Simulation summary

a-SiO₂ (4.1 OH/nm²), MoO2Cl2 adsorbed on a full inhibitor layer of octylphosphonic acid (bound by OctPO3H2 + OH* → PC8H18O3* + H2O; 4.1 per nm²), less one molecule per cell,, 1.45 nm² periodic slab model / ωB97M-V//r2SCAN+rVV10 (remark: not checked against measurements; one patch of a glass that a learned potential made; the reference layer relaxed to a lower form; the slab has a lower form) / molecular ΔE_ads (negative for binding): -0.44 eV
clean Cu(111), reaction C2H5S2* → C2H4S + SH* at a full inhibitor layer of 1,2-ethanedithiol (bound by ethanedithiol → C2H5S2* + ½ H2; 6.1 per nm²), 1.48 nm² periodic slab model / r2SCAN+rVV10 (remark: its electronic state is in doubt) / Bader partial charge on the reacting S atom in the transition-state structure: -0.70 e / Bader partial charge on the reacting H atom in the transition-state structure: 0.16 e
clean TiN(100), reaction [C4H10Si]H* + Ru(EtCp)2 → [C4H10Si]Ru(EtCp)* + EtCpH (Ru(EtCp)2 = bis(ethylcyclopentadienyl)ruthenium) at a full inhibitor layer of butylsilane (bound by SiH3(nBu) → SiC4H11* + ½ H2; 5.6 per nm²), less one molecule per cell,, 1.78 nm² periodic slab model / optB88-vdW//r2SCAN+rVV10 (remark: not checked against measurements; from a constrained structure, not a true saddle; other bonds change too) / transition-state energy relative to the separated reactants: 4.97 eV / activation energy from the adsorbed state: 5.81 eV
clean W(110), reaction HfI4 → HfI3* + I* at a full inhibitor layer of bis(dimethylamino)dimethylsilane (bound by SiMe2(NMe2)2 → SiC4H12N* + C2H6N*; 1.3 per nm²), 1.48 nm² slab cell, gas phase at 10 Pa / transition-state theory on rev-vdW-DF2//r2SCAN+rVV10 (remark: not checked against measurements; from a constrained structure, not a true saddle; the inhibitors move aside, over an unknown barrier; the rate leaves out the wait in a deeper state, so may be far too fast; the top may be a constrained point on the way into the layer; with estimated vibrations) / decadic logarithm of the rate coefficient in s⁻¹ for reaction out of the adsorbed state at 250 °C: 0.4
a-HfO₂ (6.7 OH/nm²), reaction [C6H6O3P]* + HfCl4 → Cl* + [C6H6O3P]HfCl3* at a full inhibitor layer of phenylphosphonic acid (bound by PhPO3H2 + OH* → PC6H5O3* + H* + H2O; 3.3 per nm²), 1.19 nm² slab cell, gas phase at 10 Pa / transition-state theory on r2SCAN+rVV10 (remark: not checked against measurements; from a constrained structure, not a true saddle; in the adsorbed product the ligand only bridges to the surface; one patch of a glass that a learned potential made; the product can fall back, so it assumes a further step that takes 1 s; the top may be a constrained point on the way into the layer; the top of the way in, as none of the reaction's own was located; with estimated vibrations) / log10(net TOF / s⁻¹) at 150 °C, without competing reactions: 0.7 / log10(net TOF / s⁻¹) at 250 °C, without competing reactions: -2.3 / log10(net TOF / s⁻¹) at 350 °C, without competing reactions: -4.3
a-Al₂O₃ (7.2 OH/nm²), reaction MoCl5 → MoCl4* + Cl* at a full inhibitor layer of FC6H4NH2 (bound by FC6H4NH2 + OH* → C6H5NF* + H2O; 3.6 per nm²), 1.11 nm² periodic slab model / r2SCAN+rVV10 (remark: not checked against measurements; an unconfirmed saddle; one patch of a glass that a learned potential made; the adsorbed precursor is ionized, so this holds only at about one per cell; the slab has a lower form) / activation energy from the adsorbed state: 1.28 eV
amorphous Si₃N₄ surface with 4.3 NH₂ nm⁻² and 4.3 NH nm⁻², reaction [C2H3O2]* + MoCp2H2 → H* + [C2H3O2]MoH(C5H5)2 (MoCp2H2 = bis(cyclopentadienyl)dihydridomolybdenum) at a full inhibitor layer of acetic acid (bound by AcOH + NH2* → C2H3O2* + NH3; 4.3 per nm²), 1.16 nm² periodic slab model / r2SCAN+rVV10 (remark: one patch of a glass that a learned potential made; the slab has a lower form) / reacting Mo···O separation at the transition state: 2.75 Å / reacting H···Si separation at the transition state: 1.52 Å / reacting Mo···H separation at the transition state: 2.44 Å / reacting O···Si separation at the transition state: 2.04 Å
Ge(100)-(2×1), with one H on each dimer atom, MoF6 adsorbed, 1.28 nm² cell / r2SCAN+rVV10 (remark: not checked against measurements; an electron probably moves on adsorption) / molecular ΔE_ads (negative for binding): -0.67 eV
rutile SnO₂(110) bearing 4.7 on-top (terminal) OH and 4.7 bridging OH per square nanometre, MoO2Cl2 adsorbed, 1.29 nm² periodic slab model / transition-state theory on optB88-vdW//r2SCAN+rVV10 (remark: not checked against measurements; sensitive to the slab's thickness) / Arrhenius desorption activation energy of the intact molecule at 250 °C: 0.77 eV / decadic logarithm of the molecular desorption rate constant in s⁻¹ at 150 °C: 8.5 / decadic logarithm of the molecular desorption rate constant in s⁻¹ at 250 °C: 10.2 / decadic logarithm of the molecular desorption rate constant in s⁻¹ at 350 °C: 11.4 / decadic logarithm of the molecular desorption rate constant in s⁻¹ at 450 °C: 12.2
bare Pt(111), reaction HfCl4 → HfCl3* + Cl* at a full inhibitor layer of pyridine (bound by pyridine → C5H4N* + ½ H2; 4.2 per nm²), 1.67 nm² cell / optB88-vdW//r2SCAN+rVV10 (remark: not checked against measurements; the inhibitors move aside, over an unknown barrier) / transition-state energy relative to the separated reactants: 1.23 eV / activation energy from the adsorbed state: 1.83 eV / inhibitor-induced shift in transition-state energy (inhibited minus uninhibited surface, each at its best site): 2.45 eV / ΔE_rxn (separated reactants → adsorbed products): 1.23 eV
wurtzite CoO(0001) with 5.7 bridging OH per nm² (a model of cobalt's native oxide), reaction C2H5O* → C2H4 + OH* at a full inhibitor layer of ethanol (bound by EtOH + OH* → C2H5O* + H2O; 5.7 per nm²), 1.40 nm² cell / r2SCAN+rVV10 (remark: this method missed its lab check on layers' densities and losses; the initial surface has a lower form; the reference surface relaxed to a lower form) / barrier height: 1.98 eV / heat of reaction at the DFT energy level (ΔE), to adsorbed products: 0.14 eV / ΔE_rxn to the separated products: 1.05 eV
clean Ru(0001), tris(acetylacetonato)rhodium adsorbed on a full inhibitor layer of aniline (bound by aniline → C6H6N* + ½ H2; 1.9 per nm²), less one molecule per cell,, 1.57 nm² periodic slab model / transition-state theory on optB88-vdW//r2SCAN+rVV10 (remark: not checked against measurements; with estimated vibrations) / Arrhenius desorption activation energy of the intact molecule at 250 °C: 1.66 eV / decadic logarithm of the molecular desorption rate constant in s⁻¹ at 150 °C: 3.0 / decadic logarithm of the molecular desorption rate constant in s⁻¹ at 250 °C: 6.8 / decadic logarithm of the molecular desorption rate constant in s⁻¹ at 350 °C: 9.3
dimerized (100) face of Si₀.₅Ge₀.₅ (2×1 reconstruction, every dimer atom singly H-terminated), reaction PH2(tBu) → PH(tBu)* + H* (PH2(tBu) = (tert-butyl)phosphine), 1.22 nm² periodic slab model / optB88-vdW//r2SCAN+rVV10 (remark: r2SCAN+rVV10 missed its lab check on barriers; one random arrangement of the alloy) / activation energy from the adsorbed state: 0.84 eV / transition-state energy relative to the separated reactants: 0.37 eV
OH-terminated hexagonal La₂O₃(0001) at a coverage of 10.0 OH nm⁻², reaction O-H* + HfCp(NMe2)3 → O-Hf(C5H5)(NMe2)2* + HNMe2 (HfCp(NMe2)3 = (cyclopentadienyl)tris(dimethylamido)hafnium), 1.20 nm² periodic slab model / optB88-vdW//r2SCAN+rVV10 (remark: r2SCAN+rVV10 missed its lab check on barriers; includes a rearrangement of the surface; the slab has a lower form; the surface has many forms, and lower ones may exist) / activation energy from the adsorbed state: 0.28 eV
AlN(0001), with NH2 on three in four of the top Al atoms and NH3 on the rest, carrying the product of N-H* + MoO2(acac)2 → N-MoO(OH)(acac)2*, H2 adsorbed, 1.00 nm² cell / transition-state theory on HSE06-D3(BJ)//r2SCAN+rVV10 (remark: not checked against measurements; the polar slab has an unscreened field; the precursor's own reaction is doubtful; the reference surface relaxed to a lower form) / Arrhenius desorption activation energy of the intact molecule at 250 °C: 0.05 eV / decadic logarithm of the molecular desorption rate constant in s⁻¹ at 150 °C: 12.7 / decadic logarithm of the molecular desorption rate constant in s⁻¹ at 250 °C: 12.8 / decadic logarithm of the molecular desorption rate constant in s⁻¹ at 350 °C: 12.9 / decadic logarithm of the molecular desorption rate constant in s⁻¹ at 450 °C: 12.9
clean Mo(110), reaction C8H17S* → C8H17* + S* at a full inhibitor layer of 1-octanethiol (bound by OctSH → C8H17S* + ½ H2; 5.9 per nm²), 1.54 nm² periodic slab model / r2SCAN+rVV10 (remark: this method missed its lab check on layers' densities and losses; the products may lie far above their lowest places) / heat of reaction at the DFT energy level (ΔE), to adsorbed products: 0.24 eV
clean Rh(111), reaction [C4H9S]* + Ru(EtCp)2 → EtCp* + [C4H9S]Ru(EtCp) (Ru(EtCp)2 = bis(ethylcyclopentadienyl)ruthenium) at a full inhibitor layer of butanethiol (bound by BuSH → C4H9S* + ½ H2; 7.0 per nm²), 0.99 nm² slab cell, gas phase at 10 Pa / transition-state theory on r2SCAN+rVV10 (remark: not checked against measurements; a structure isn't fully relaxed; a surface atom is drawn up, over an unknown barrier; an inhibitor lifts off the surface, over an unknown barrier; from a constrained structure, not a true saddle; r2SCAN+rVV10's magnetism here may be an artefact; the final products' energy is unknown; with estimated vibrations) / log10(net TOF / s⁻¹) at 150 °C, without competing reactions: -57.7 / log10(net TOF / s⁻¹) at 250 °C, without competing reactions: -47.0 / log10(net TOF / s⁻¹) at 350 °C, without competing reactions: -39.6
bare TaN(100) (cubic, distorted), reaction [C2H3O2]* + HfCl4 → Cl* + [C2H3O2]HfCl3* at a full inhibitor layer of acetic acid (bound by AcOH → C2H3O2* + ½ H2; 5.2 per nm²), 1.54 nm² periodic slab model / r2SCAN+rVV10 (remark: not checked against measurements; the ideal slab's distortion is peculiar to this cell) / transition-state energy relative to the separated reactants: 0.46 eV
(0001) facet of wurtzite-type ZnO bearing 5.6 bridging hydroxyl (OH) groups per square nanometer, tetrakis(dimethylamido)hafnium adsorbed on a full inhibitor layer of (dimethylamino)trimethylsilane (bound by SiMe3(NMe2) + H* → SiC3H9* + C2H7N; 2.8 per nm²), less one molecule per cell,, 1.44 nm² periodic slab model / rev-vdW-DF2//r2SCAN+rVV10 (remark: not checked against measurements; includes a rearrangement of the surface; the polar slab has an unscreened field) / molecular ΔE_ads (negative for binding): -1.27 eV
amorphous MoO3 with 4.1 OH per nm² (a model of molybdenum's native oxide), tetrakis(dimethylamido)hafnium adsorbed on a full inhibitor layer of bis(dimethylamino)dimethylsilane (bound by SiMe2(NMe2)2 + H* → SiC4H12N* + C2H7N; 2.0 per nm²), less one molecule per cell,, 1.46 nm² cell / r2SCAN+rVV10 (remark: not checked against measurements; one patch of a glass that a learned potential made) / molecular ΔE_ads (negative for binding): -2.11 eV
clean WC(0001) (W-terminated), reaction Ru(tmm)(CO)3 → C7H5O3Ru* + H* (by C-H scission; Ru(tmm)(CO)3 = tricarbonyl(trimethylenemethane)ruthenium), 0.88 nm² slab cell, gas phase at 10 Pa / transition-state theory on optB88-vdW//r2SCAN+rVV10 (remark: r2SCAN+rVV10 missed its lab check on sticking probabilities; the adsorbed molecule has a nearly broken bond; with estimated vibrations) / Arrhenius Ea of the reaction from the adsorbed state at 250 °C: 0.51 eV / decadic logarithm of the rate coefficient in s⁻¹ for reaction out of the adsorbed state at 250 °C: 8.7
amorphous Si₂N₂O surface model with NH₂, OH and NH groups at respective areal densities of 1.7, 3.4 and 3.4 nm⁻², reaction N-H* + Mo(PhEt)2 → N-Mo(PhEt)(PhEt·H)* (Mo(PhEt)2 = bis(ethylbenzene)molybdenum), 1.18 nm² periodic slab model / rev-vdW-DF2//r2SCAN+rVV10 (remark: not checked against measurements; its edge-sharing tetrahedra may be unusually reactive; one patch of a glass that a learned potential made; the slab has a lower form) / ΔE_rxn (separated reactants → adsorbed products): 0.86 eV